First-principles data

formula  space group  theory  result  observed
Ge10Ir4Tm5  P4/mbm, No. 127  r2SCAN  electronic density of states N(EF) with SO coupling 0.35 per eV per atom  -
Zr3NiPdAuZn3  P-6  r2SCAN  ⟨V_Bader⟩(Zr) 14.5 Å^3; ⟨V_Bader⟩(Ni) 18.1 Å^3; ⟨V_Bader⟩(Pd) 22.4 Å^3; ⟨V_Bader⟩(Au) 22.8 Å^3; ⟨V_Bader⟩(Zn) 15.3 Å^3  -
Au4GaY  P2/m, No. 10  r2SCAN  PDOS(EF) of yttrium 4d orbitals per eV per atom of Y 0.56; PDOS(EF) of gold 5d orbitals per eV per atom of Au 0.067; PDOS(EF) of gallium 4s orbitals per eV per atom of Ga 0.17; PDOS(EF) of gallium 4p orbitals per eV per atom of Ga 0.29  -
Ag4F6Ni  P4/mnc, No. 128  HSE06  calculated energy gap 2.57 eV  -
Br11Pa  P-1, No. 2  r²SCAN+rVV10  elastic stiffness C11 17.3 GPa; elastic stiffness C12 10.0 GPa; elastic stiffness C13 10.6 GPa; elastic stiffness C22 15.9 GPa; elastic stiffness C23 7.0 GPa; elastic stiffness C33 18.5 GPa  -
IrSe4Ti  C2/m, No. 12  r²SCAN+rVV10  maximum ρλ over the transport axes 72.1 ×10⁻¹⁶ Ω m²  -
C7H6ClNO3S  P21/c, No. 14  HSE06  calculated energy gap 2.93 eV  -
zinc antimonate  P42/mnm, No. 136  r2SCAN  energy above the ground-state hull 0.0 meV per atom; cohesive energy 4.23 eV/atom; crystallographic density Dx 6.60 g/cm³; ΔEf with SOC -1.595 eV/atom  density 6.64 g/cm³ (ordonezite)
BiMgRbSe3  P21/m, No. 11  r²SCAN+rVV10  volume 32.0 A^3/atom  -
AsSr  Pbca, No. 61  r²SCAN+rVV10 shifted to the HSE06 gap  refractive index n (λ → ∞) 2.89; high-frequency relative permittivity 8.36; real refractive index (589 nm) 3.73; long-wavelength Δn 0.379; birefringence Δn at 589 nm 1.071; threshold energy for direct absorption of 1 per micrometer 1.41 eV  -
AgMnO6Pt  C2/c, No. 15  r2SCAN  largest sphere-integrated spin magnetic moment 2.32 Bohr magnetons  -
BCu2Mg2Pt4  I4/mmm, No. 139  r2SCAN  DOS at the Fermi level 0.22 per eV per atom  -
pyrochlore Lu2O7Ru2  -  r2SCAN  ratio of bulk to shear moduli (K/G) 2.18; longitudinal acoustic velocity 6.33 km s⁻¹; S-wave velocity VS 3.38 km s⁻¹; Debye velocity 3.77 km s⁻¹; T_Debye 497 K; minimal lattice thermal conductivity (k_min) 1.4 W/mK  -
infinite-layer CaCuO2  -  HSE06  highest Cu on-site moment magnitude within atom-centered spheres 0.64 Bohr magnetons  ordered moment 0.51 μB (for Cu)
AgAs4Cu3Sr2  P-4m2, No. 115  r2SCAN  number of electrons in occupied 3d states per Cu atom 9.7; copper 3d band centre (filled states only, Fermi level at zero) -3.06 eV; number of electrons in occupied 4d states per Ag atom 9.8; silver 4d band centre (filled states only, Fermi level at zero) -5.01 eV; number of electrons in occupied 4s states per As atom 1.8; arsenic 4s band centre (filled states only, Fermi level at zero) -11.03 eV  -
IrRh  C2/m, No. 12  r2SCAN  CIELAB lightness L* 88; color coordinate a* -2; CIE b* 2; chroma in the CIE L*a*b* colour space 2  -
N4O2Ti9  P-3c1, No. 165  r2SCAN  volume 11.1 A^3/atom  -
Ca3PtSr  C2, No. 5  r2SCAN  ⟨V_Bader⟩(Sr) 29.9 Å^3; ⟨V_Bader⟩(Ca) 27.4 Å^3; ⟨V_Bader⟩(Pt) 61.5 Å^3  -
As4Ca2CuPd3  P-4m2, No. 115  r2SCAN  shear modulus of elasticity 22.4 GPa; Young's modulus (Y) 62.3 GPa; Poisson's ratio 0.39; crystallographic density Dx 6.73 g/cm³; inverse volume compressibility 95.9 GPa; universal anisotropy index A^U 0.18  -
I4LiMn  P2/m, No. 10  HSE06  calculated band gap in one spin channel 3.17 eV  -
Ca2Zn17  R-3m, No. 166  r2SCAN  reflectance (λ = 450 nm) 71 %; reflectance (λ = 550 nm) 69 %; reflectance (λ = 633 nm) 65 %; reflectance (λ = 650 nm) 65 %  -
Ba7Sc6Al2O19  P63/mmc  HSE06  calculated Eg^dir 3.82 eV; calculated band gap with SOC 3.82 eV  -
Au2O16S4Sr  C2/m, No. 12  r2SCAN  ⟨V_Bader⟩(Sr) 17.2 Å^3; ⟨V_Bader⟩(Au) 19.9 Å^3; ⟨V_Bader⟩(S) 3.6 Å^3; ⟨V_Bader⟩(O) 15.5 Å^3  -
HfCoSi  Pnma  r2SCAN  Co spin moment magnitude (with SOC) 0.80 Bohr magnetons; total spin magnetization with SOC 0.82 μB per formula unit  -